Computed values

Calculations on CH3CH2CH2CH_ads on tungsten (110) with rev-vdW-DF2 yield a shortest bond from adsorbate C to surface W of 2.16 Å, a shortest bond from adsorbate H to surface W of 1.97 Å, a longest C-H bond length within the adsorbate of 1.20 Å and a longest C-C bond length within the adsorbate of 1.53 Å.